DFT results

single gas-phase pair of neutral Zr and Ba atoms, most stable electronic state found, E = 0 for the dissociated atoms
functional: scalar-relativistic LDA
remark: not checked against measurements
pair potential V(r) at r = 0.35 Å: 8483.3 eV
pair potential V(r) at r = 0.4 Å: 5824.0 eV
pair potential V(r) at r = 0.45 Å: 4183.7 eV
pair potential V(r) at r = 0.5 Å: 3105.7 eV
pair potential V(r) at r = 0.6 Å: 1780.6 eV
pair potential V(r) at r = 0.7 Å: 1035.1 eV

Si(110), with one H on each top Si atom, etch step (*Si)SiF3 + H2O(g) → *SiH + SiF3(OH)(g) (H2O breaking the last Si-Si back bond; once the site has reacted with 2 HF), 1.25 nm² cell
functional: HSE06-D3(BJ)//r2SCAN+rVV10
remark: r2SCAN+rVV10 missed its lab check on barriers
activation energy from the adsorbed state: 1.10 eV
TS energy relative to isolated reactants: 0.95 eV

rupture of the Si–N linkage upon HF$_{2}$⁻ attack on Si(NH$_{2}$)$_{2}$F–NHSiH$_{3}$ (a molecular model of silicon nitride) in aqueous media, 1 further explicit water, etchant at 1 mol/L, associative path
functional: r2SCAN-D4/SMD//B3LYP-D4
remark: this method missed its lab check; the change with temperature is unreliable; probably overstates the barrier, as another protonated group would leave first; with so few waters the separated reactants lie too high, so the etchant seems too reactive; ωB97M-V's Si-N barriers are far below those from measured etch rates
common logarithm of the transition-state theory (TST) rate per bond per second in 1 molar etchant at 80 °C: 6.1

gas-phase dissociative ionization e⁻ + GaMe(OMe)2 → Ga(OMe)2⁺ + CH3 + 2 e⁻
functional: ωB97M-V//ωB97X-D3(BJ)
remark: not checked against measurements
thermochemical reaction threshold ΔE(0 K): 10.66 eV

dissociative electron attachment to gas-phase NbO$_{2}$Cl yielding O⁻ and NbOCl
functional: ωB97M-V//ωB97X-D3(BJ)
remark: not checked against measurements; unsure, as CCSD(T) disagrees
thermochemical reaction threshold ΔE(0 K): 5.13 eV

MoO(OH)F$_{2}$ + H → MoOF$_{2}$ + H$_{2}$O reaction with all species adsorbed on Mo(110)
functional: rev-vdW-DF2
remark: the saddle is only one stage's, and another may be higher; DFT didn't follow the whole path
length of the breaking Mo-O bond in the transition state: 2.08 Å
O–H distance in the transition state, forming bond: 1.32 Å
absolute value of the transition-state imaginary frequency, frozen slab: 1343 cm^-1
Bader charge on the adsorbate in the transition state (net): -1.42 e
zero-point vibrational energy correction to the forward reaction barrier: -0.10 eV

pristine aluminum (111) substrate, Al atom (bonded to 3 Cl, and to Al of the surface) of intact adsorbed AlCl3, θ = 0.91 nm⁻²
functional: RPBE ΔSCF on r2SCAN+rVV10 geometries
remark: not checked against measurements
aluminum 2p3/2 core-electron binding energy shift (ΔCEBE) from Al bonded to 3 Cl in gaseous AlCl$_{3}$, after addition of the work function of the surface without adsorbate: -4.47 eV

fourth transition state in the aqueous cleavage of the Si-N bond of Si(OH)3-NHSiH3 (a cluster model of silicon nitride) by NH3, 3 further explicit waters, etchant at 1 mol/L, associative path; at this point: Si-N breaks
functional: B3LYP-D4/C-PCM
Si–N distance to the leaving group: 2.502 Å
imaginary frequency magnitude: 99 cm^-1

gaseous ZnEt(OH), name: ethyl(hydroxo)zinc
functional: ωB97M-V//ωB97X-D3(BJ)
change in cation energy upon geometry optimization from the neutral structure: -0.59 eV

alpha-quartz SiO2 (P3221), C on O's site, net spin 0 μB at charge +2 and 1 μB at charge +1
functional: DFT-r2SCAN
remark: one charge is never the lowest (negative U); such values missed their lab check
spectral width of the emission at T = 0 K (e⁻ capture, initial q = +2): 0.78 eV

non-crystalline InGaZnO$_{4}$, Ga atom (bonded to 4 O; 2.62 Å from the defect) at interstitial H (charge -1; as a hydroxyl; nearest metals Zn at 2.4 Å, Ga at 2.6 Å, In at 2.6 Å, In at 2.9 Å and Zn at 3.2 Å)
functional: HSE06 on r2SCAN geometries
remark: such values missed their lab check; a learned potential made the glass; it may ionize in a larger cell; metals trap two of the electrons, and in HSE06 such forms are almost never as stable as charge +1; includes a lasting rearrangement of the glass
C_Q(⁷¹Ga): -16.8 MHz

amorphous HfO2, reaction Hf-O + H2O → Hf-OH + H-O of one molecule with one Hf-O bond, at one 2.08 Å bond picked for a low transition state, with the attacked Hf bonded to 6 O, and the leaving O to 3 Hf at angles of 106° and 147° to the bond
functional: PBE0-D3(BJ) on r2SCAN+rVV10 geometries
remark: a learned potential made the glass; the attacked bond doesn't fully break
calculated zone-centre energy gap of the cell at the reaction's saddle point: 6.52 eV
calculated E$_{g}$(Γ) of the product cell: 6.50 eV

Ti substituting for Ni at the Σ3 (112)[1-10] symmetric tilt grain boundary in CsCl-type NiAl, 4.98 solute atoms per nm²
functional: PBEsol + Landauer transport
remark: the same calculation in r2SCAN missed its lab check on pure metals' clean boundaries; may not be converged
solute-induced increase in specific grain boundary resistance: 1.08 fΩ m²
specific resistance: 1.36 fΩ m²
mean electron reflection probability: 58.9 %
ballistic Landauer conductance per unit area: 0.4320 ×10¹⁵ S/m²

FSG (SiOF) with 7 at.% F (modeled as Si$_{36}$F$_{8}$O$_{68}$), reaction Si-O + HF → Si-F + H-O of one molecule with one Si-O bond, at a typical Si–O–Si linkage of 142°, breaking bond 1.62 Å, target Si bonded to 4 O, leaving O to 2 Si
functional: r2SCAN on r2SCAN+rVV10 geometries
remark: the same calculation in r2SCAN+rVV10 missed its lab check on reaction energies; the glass is a bond-switching model
energy of reaction from the separated gas molecule and glass, negative when energetically favored: 0.18 eV

amorphous mixed oxide of indium, gallium and zinc in the atomic proportions 1:3:2, O atom (bonded to 2 Ga and 1 Zn at 1.85 to 2.01 Å), pristine structure from quench run 2
functional: DFT-r2SCAN
remark: such values missed their lab check; a learned potential made the glass
C_Q (e²qQ/h) of ¹⁷O: 4.31 MHz
quadrupole asymmetry parameter η: 0.60

charge-compensated Ca-doped tetragonal HfO$_{2}$ (P42/nmc) with Ca on 3.12% of cation sites and vacancies on 1.56% of O sites, epitaxially strained to the (111) plane of the polar phase at +3% biaxial strain, in its own lowest-energy orientation, single Hf$_{31}$CaO$_{63}$ SQS
functional: r2SCAN+rVV10
remark: the tetragonal cell is distorted, and is tetragonal only on average
average AIM (Bader) charge of Ca: 1.59 e
average AIM (Bader) charge of Hf: 2.73 e
average AIM (Bader) charge of O: -1.37 e

AlMe2(OiPr) adsorbed on bare anatase TiO2(101), molecularly adsorbed at 0.86 per nm²
functional: ωB97M-V//r2SCAN+rVV10
remark: not checked against measurements; counts from the monomer, though the vapour can be largely dimers
energy of adsorption, negative when adsorption is favorable: -2.69 eV

an O vacancy holding one H in amorphous In-Zn oxide (In:Zn = 1:5), charge 0, with H bonded to Zn at 1.69 Å, Zn at 1.74 Å, Zn at 1.75 Å, and 2.36 Å from the nearest O
functional: DFT-r2SCAN
remark: a learned potential made the glass
Bader charge of the hydrogen atom: -0.46 e

electron-induced dipolar dissociation of gaseous Si(SH)$_{4}$ into Si(SH)$_{3}$⁺ and SH⁻
functional: ωB97M-V//ωB97X-D3(BJ)
remark: not checked against measurements
thermochemical reaction threshold ΔE(0 K): 8.07 eV

gas-phase dissociation SiMe3Cl⁺ → SiMe3 + Cl⁺
functional: ωB97M-V//ωB97X-D3(BJ)
remark: not checked against measurements
ΔE$_{diss}$(0 K): 8.37 eV

bare C54-TiSi2(001), C atom (bonded to 3 H and C) of intact adsorbed GaEt3, coverage 0.64 per nm²
functional: PBEsol ΔSCF on r2SCAN+rVV10 geometries
remark: its lab check passed, but had no case like this; the thin slab distorts; the surface is metastable, as it has a lower form; at best metastable, as a reacted form is lower
C 1s binding energy (referenced to the Fermi level, calibrated to one measured line): 285.00 eV

amorphous mixed oxide of indium, gallium and zinc in the atomic proportions 3:1:1, In atom (neighbours O at 2.07, 2.10, 2.10, 2.14 and 2.43 Å; nearest metal Ga at 3.38 Å; 2.8 Å from the defect) at interstitial H (charge +1; as a hydroxyl; nearest metals In at 2.5 Å, In at 2.8 Å, In at 2.9 Å, In at 3.1 Å and In at 3.1 Å)
functional: DFT-r2SCAN
remark: not checked against measurements; a learned potential made the glass; without the cell's charged background, about 0.2 eV higher per unit of positive charge; with the core hole its sign may differ
In 1s binding energy shift without final-state effects, relative to the In average in the defect-free film: 0.54 eV
In 1s binding energy shift in the initial-state approximation, relative to the same atom without the defect: 0.48 eV

amorphous In-Ga-Zn oxide (In:Ga:Zn = 2:1:2), Zn atom (bonded to 4 O; 2.44 Å from the defect) at interstitial H (charge -1; as H on metal; nearest metals Zn at 1.8 Å, In at 1.9 Å, Zn at 2.4 Å, In at 3.3 Å and Zn at 3.4 Å)
functional: DFT-r2SCAN
remark: such values missed their lab check; a learned potential made the glass; usually not the lowest form at this charge
⁶⁷Zn quadrupole coupling constant (C_Q): 18.7 MHz
quadrupole asymmetry parameter η: 0.77

CH$_{2}$CC on β-Mo$_{2}$N(001) with both Mo and N atoms in the terminating layer
functional: rev-vdW-DF2
remark: this method missed its lab check; the program warned about an electronic state
formation energy relative to CH$_{4}$(g) and H$_{2}$(g): 2.46 eV

amorphous indium zinc oxide with an atomic In:Zn ratio of 5:1, O atom (bonded to 3 In and 1 Zn at 2.10 to 2.21 Å), pristine structure from quench run 2
functional: DFT-r2SCAN
remark: such values missed their lab check; a learned potential made the glass
C_Q (e²qQ/h) of ¹⁷O: -1.12 MHz
quadrupole asymmetry parameter η: 0.62

gaseous PCl2Br, name: bromodichlorophosphine
functional: r2SCAN-D4//ωB97X-D3(BJ)
remark: not checked against measurements
adiabatic IE: 9.37 eV
adiabatic electron affinity EA_ad: 1.65 eV
negative-ion vertical detachment energy: 3.58 eV

a 4-atom Ir cluster on Cu(100), unreacted with the surface
functional: DFT-PBEsol
remark: the same calculation in r2SCAN+rVV10 missed its lab check; a larger cell may hold a lower, longer shape
energy of the heaped or upright form less the flat-lying form: 1.58 eV

gaseous PH2(iPr), name: isopropylphosphine
functional: ωB97X-D3(BJ)
P partial atomic charge (Hirshfeld): 0.04 e
Hirshfeld net atomic charge of each hydrogen atom bonded only to the central phosphorus atom: -0.01 e
Hirshfeld charge of the iPr ligand: -0.01 e

zinc blende GaN co-doped with 25% Mg and 25% Zr on the cation sites, cell and ions relaxed to zero stress, single Ga$_{24}$Mg$_{12}$Zr$_{12}$N$_{48}$ SQS cell
functional: r2SCAN+rVV10
remark: not checked against measurements
energy relative to the wurtzite phase: 66.3 meV per formula unit

the first intermediate in the aqueous cleavage of the Ge-Si bond of Ge(SiH3)(OH)2-SiH3 (a cluster model of SiGe) by NH2O⁻, 3 further explicit waters, etchant at 1 mol/L, associative path; at this point: adduct
functional: B3LYP-D4/C-PCM
Ge–Si distance to the leaving group: 2.402 Å

amorphous gallium zinc oxide with an atomic Ga:Zn ratio of 1:5, Zn atom (neighbours O at 1.96, 2.03 and 2.08 Å; H at 1.68 Å; nearest metal Zn at 2.81 Å; 1.68 Å from the defect) at an O vacancy holding two H (charge +2; as one H on metal and a hydroxyl; the missing O was bonded to 4 Zn; nearest metals Zn at 2.1 Å, Zn at 2.2 Å, Zn at 2.3 Å, Zn at 2.8 Å and Zn at 3.7 Å)
functional: LAK on r2SCAN geometries
remark: such values missed their lab check; a learned potential made the glass; the sign means little, as η is near 1
⁶⁷Zn quadrupole coupling constant (C_Q): -13.4 MHz
quadrupole asymmetry parameter η: 0.93

diamond-cubic germanium (Fd-3m), antimony substitutional paired with a vacancy, M$_{tot}$ = 2 μ_B at q = -1, M$_{tot}$ = 1 μ_B at q = -2
functional: DFT-HSE06
remark: the spin is unsure; depends on the cell's size; such values missed their lab check
lattice relaxation energy in charge state -1, starting from the relaxed structure of charge state -2: 0.05 eV
Huang–Rhys factor in charge state -1, starting from the geometry of charge state -2: 4.9
1D effective phonon energy ħΩ, charge -1, -1/-2 CCD: 11 meV
lattice relaxation energy in charge state -2, starting from the relaxed structure of charge state -1: 0.07 eV
Huang–Rhys factor in charge state -2, starting from the geometry of charge state -1: 5.6
1D effective phonon energy ħΩ, charge -2, -1/-2 CCD: 12 meV